First-principles data

[DFT-PBE] Fe2OTe [P21/m]: ⟨d⟩ from the Fe site to its 3 NNs = 2.157 angstrom